Computed values

trigonal In4Ga2P5As in P3m1 by PET-MAD-S 1.6 (machine-learned potential) => second-order elastic constant C44 30.83 GPa, Poisson's ratio (Hill) 0.280, empirically estimated Vickers hardness 5.137 GPa, polycrystalline P-wave velocity 4.859 km/s, transverse sound velocity vt of the polycrystalline aggregate 2.687 km/s, ΘD (elastic) 307.6 K
cubic ZrRuFeSi in F-43m by r²SCAN => second-order elastic constant C44 98.80 GPa, Poisson's ratio (Hill) 0.287, polycrystalline P-wave velocity 6.726 km/s, transverse sound velocity vt of the polycrystalline aggregate 3.677 km/s, ΘD (elastic) 507.9 K
trigonal Co2AlSn2 in P-3m1 by MACE-MPA-0 (machine-learned potential) => second-order elastic constant C44 64.29 GPa, Poisson's ratio (Hill) 0.301, polycrystalline P-wave velocity 5.179 km/s, transverse sound velocity vt of the polycrystalline aggregate 2.762 km/s, ΘD (elastic) 363.7 K
trigonal CsKSn2As2 in P3m1 by PET-OMat-S+D3(BJ) (machine-learned potential) => second-order elastic constant C44 17.65 GPa, Poisson's ratio (Hill) 0.262, polycrystalline P-wave velocity 3.192 km/s, transverse sound velocity vt of the polycrystalline aggregate 1.814 km/s, ΘD (elastic) 186.8 K